Computed values

Q: What does DFT (r2SCAN) give for the (001) facet of YAl (Cmcm, No. 63) (8.8 Å slab) (remark: doubtful: it includes the strain energy of another functional's geometry)?
A: The γ_surf is 1.19 J m⁻².